{"formula": "MgAg on H-terminated diamond(001)", "xc": "r²SCAN with HSE06 band edges", "remark": "this method failed its lab check", "electron barrier [eV]": 4.49, "hole barrier [eV]": 0.81}